{"formula": "OH-terminated monoclinic HfO2(-111) (2.3 terminal and 2.3 bridging OH nm⁻²)", "case": "reaction O-H* + MoO2Cl2 → O-MoO2Cl* + HCl at a full inhibitor layer of butanethiol (bound by BuSH + OH* → C4H9S* + H2O; 3.8 per nm²), less one molecule per cell,, in-plane cell area 1.31 nm², pressure of the gas 10 Pa", "xc": "transition-state theory on rev-vdW-DF2//r2SCAN+rVV10", "remark": "not checked against measurements; from a constrained structure, not a true saddle; with estimated vibrations", "k_B T² d ln k/dT for the reaction from the adsorbed state at 400 °C [eV]": 0.99, "log10 of the first-order rate constant for reaction of the adsorbed species, in s⁻¹, at 400 °C": 5.6, "lg of the reactive collision probability at the surface at 400 °C": -2.5}